DFT results

Si: silicon with 1 B added and 2 Si removed, structure 7cc70e | PBEsol | ΔE vs. initial structure: -2.93 eV